Calculated properties

Task: estimate the PBE0 result for WMoS3Se (P3m1, No. 156).
Answer: calculated largest energy gap near the Fermi level 1.968 eV and calculated occupied-unoccupied gap 1.968 eV